{"formula": "RhAl", "sg": "Pm-3m", "case": "Si on Al's site", "xc": "RPBE + defect scattering theory", "remark": "not checked against measurements", "residual resistivity per atomic percent in the dilute limit [μΩ cm per at.%]": 1.53}
{"formula": "transition state of the gas-phase oxidative addition Mo(CH2CHCH2)Cp(CO) + NH3 → MoH(CH2CHCH2)(NH2)Cp(CO)", "case": "singlet path", "xc": "ωB97X-D3(BJ)", "bond-breaking N···H distance [Å]": 1.58, "Mayer bond order of the breaking N–H bond": 0.28, "forming Mo–N bond length [Å]": 2.15, "Mayer bond order of the forming Mo-N bond": 0.72, "forming Mo–H bond length [Å]": 1.71, "Mayer bond order of the forming Mo-H bond": 0.46}
{"formula": "Si", "case": "nearest-neighbor H_i–C_Si pair, net spin 1 μB at charge 0 and 0 μB at charge -1", "xc": "HISS", "remark": "such values missed their lab check", "full width at half maximum of the emission band at 0 K for hole capture at charge -1 [eV]": 0.15}
{"formula": "reaction Ti(CH3)(Cp)* → Ti(CH3)* + (Cp)* on Si-terminated TiSi(210) (axes b < c < a)", "xc": "rev-vdW-DF2", "remark": "the saddle has no imaginary mode on a rigid slab; DFT didn't follow the whole path", "Ti–C distance in the transition state, breaking bond [Å]": 3.98, "net Bader charge of the adsorbate at the transition state [e]": -0.15, "ΔE_ZPE‡ for the forward reaction [eV]": -0.03}
{"formula": "SiGe (F-43m) with Sb on 3.7% of the Ge sites (8.7×10²⁰ cm⁻³)", "case": "ordered alloy, periodic array of neutral dopants, at the undoped r2SCAN lattice, no spin-orbit coupling", "xc": "TASK on r²SCAN geometries", "remark": "not checked against measurements", "number of free electrons donated by each dopant atom": 1}
{"formula": "fluorinated monoclinic HfO2(-111), with 18.3 F per nm²", "case": "reaction Hf* + 4 F* + 4 HBr(g) → Hf vacancy + HfBr4(g) + 4 HF(g) at a top Hf atom (originally bonded to already come out onto the surface, 6.3 Å from its site, and has 6 F), in a rebuilt form of the surface, 1.31 nm² cell", "xc": "HSE06-D3(BJ)//r²SCAN+rVV10", "remark": "r2SCAN+rVV10 missed its lab check on which materials etch; the surface has many rebuilt forms, and lower ones may exist; the surface is metastable, as it has a lower form", "net reaction energy per atom removed [eV]": 3.05}
{"formula": "gas-phase ion-pair formation e⁻ + AlBr3(NCMe) → AlBr3⁻ + MeCN⁺ + e⁻", "case": "NCMe: acetonitrile", "xc": "CCSD(T)//ωB97X-D3(BJ)", "remark": "not checked against measurements", "reaction threshold energy from thermochemistry at 0 K [eV]": 11.80}
{"formula": "brookite TiO2 with 2 Sr for Ti and 2 O vacancies in 8 formula units", "case": "lowest arrangement found, stress-free, space group P21", "xc": "r²SCAN+rVV10", "remark": "not checked against measurements; the brookite cell is probably only metastable; the brookite cell is partly reconstructed; the brookite cell's phonons weren't tested", "shortest cell length [Å]": 5.247, "length of the second-longest cell vector [Å]": 5.416, "length of the longest unit-cell vector [Å]": 11.050, "cell volume per formula unit [Å^3]": 38.41, "largest deviation of an atom from its ideal position [Å]": 1.52}